Q: What does DFT-HSE06 give for Al₄Ru (No. 187) (on the lattice of AgAl4)?
A: The computed energy band gap is 0.00 eV.

Q: What does DFT-r2SCAN give for Rb2BiIO6 (Fm-3m) (remark: doubtful: two programs disagree under PBEsol)?
A: The formation energy from the elements is -1.22 eV/atom.